* amorphous HfO2 surface at a coverage of 6.7 F atoms per nm², B atom (bonded to 3 Cl, and to O of the surface) of intact adsorbed BCl3, surface concentration Γ = 0.84 nm⁻²: r2SCAN ΔSCF on r2SCAN+rVV10 geometries (remark: not checked against measurements; one small patch, and a learned potential made the glass; the surface is metastable, as it has a lower form) core-level B 1s binding-energy shift (relative to B bonded to 3 Cl in gaseous BCl3) -1.42 eV, initial-state part of the B 1s shift (relative to B bonded to 3 Cl in gaseous BCl3) 0.00 eV, final-state (screening) part of the B 1s shift (relative to B bonded to 3 Cl in gaseous BCl3) -1.42 eV
* zinc-blende boron nitride, interstitial H adjacent to Mg replacing B, charge -2, atom: B with 1 H at 1.16 Å and 3 N at 1.52 to 1.58 Å, 1.2 Å from the defect: PBEsol ΔSCF on r2SCAN geometries (remark: such values missed their lab check, which had only other elements) core-level B 1s binding-energy shift (relative to the perfect crystal) -2.49 eV
* 2H-aluminium nitride, Zr replacing Al adjacent to B replacing Al, charge +1, atom: B with 4 N at 1.63 to 1.70 Å, part of the defect: r2SCAN ΔSCF (remark: such values missed their lab check, which had only other elements) core-level B 1s binding-energy shift (relative to B on Al's site at charge 0) 0.47 eV, initial-state part of the B 1s shift (relative to B on Al's site at charge 0) 0.48 eV, final-state (screening) part of the B 1s shift (relative to B on Al's site at charge 0) -0.01 eV